Computed values

NiSr₃Ge₂O₈ in P-3m1; r2SCAN+U; formation energy -2.5 eV per atom
InCo₄BaO₇ in P1; r2SCAN+U shifted to the HSE06 gap; long-wavelength index of refraction 2.12; ε_inf 4.48; refractive index at 589 nm 2.17; birefringence Δn at long wavelengths 0.056; double refraction for 589 nm light 0.279; lowest photon energy with direct absorption coefficient α_dir ≥ 1 μm⁻¹ 1.93 eV
lüneburgite (Mg₃[BPO₄(OH)₃]₂·6H₂O); r2SCAN+rVV10; minimum H–O interatomic distance 0.98 Å; minimum B–O interatomic distance 1.44 Å; minimum P–O interatomic distance 1.52 Å; minimum Mg–O interatomic distance 2.00 Å
CaWO4 in I41/a; r²SCAN; effective mass of electrons 3.70 m_0
CaBa₂Te₃ in Fddd; r2SCAN+rVV10; electric field gradient Vzz at Ca 0.27 ×10²¹ V/m²; quadrupole asymmetry parameter for calcium 0.38; magnitude of CQ(Ca) 0.269 MHz; highest ν_NQR(Ca) 0.057 MHz
KAu3Sn3 in Pmmn, 119Sn Mössbauer spectrum; r²SCAN; ⟨δ⟩ relative to CaSnO₃ or SnO₂ 2.36 mm/s
K2CaCdP2 in Ibam; r2SCAN+rVV10; band-gap shift per unit pressure 149 meV/GPa; calculated change in band gap per unit volumetric strain -4.54 eV; calculated aV (lowest direct gap) -3.91 eV; bulk modulus B 30.4 GPa
InPtTe in Pca2₁; r²SCAN; wavelength of the reflectance dip 670 nm; reflectivity at the dip wavelength 43 %